compound & space group & case & theory & result \\
\hline
wurtzite aluminum nitride & P6$_{3}$mc & $\mathrm{Y_{Al}}$-$\mathrm{Ti_{Al}}$ pair, charge -1, spin 1, about Cs symmetry, nucleus: N with 2 Al at 1.81 Å, 1 Y at 2.12 Å and 1 Ti at 2.18 Å, 2.18 Å from the atom with the most spin & PBEsol on HSE06 geometries & a$_{iso}$(¹⁴N) -2.86 MHz; dipolar hyperfine coupling T of ¹⁴N (A∥ = A$_{iso}$ + 2T) -0.55 MHz; ¹⁴N NQCC -1.24 MHz; Voronoi atomic spin population ρ 0.068 electrons \\
h-boron nitride & - & $\mathrm{Va_{B}}$-$\mathrm{N_{B}}$ pair, at the measured lattice, charge 0, spin 1/2, about Cs symmetry, nucleus: N with 3 B at 1.44 to 1.49 Å, 2.46 Å from the atom with the most spin & hybrid DFT (HSE06) & a$_{iso}$(¹⁴N) 9.32 MHz; dipolar hyperfine coupling T of ¹⁴N (A∥ = A$_{iso}$ + 2T) 1.47 MHz; Voronoi atomic spin population ρ 0.023 electrons; integrated s spin density inside the atomic PAW sphere 0.003 electrons; spin-up minus spin-down p occupation in the atom's PAW sphere 0.017 electrons \\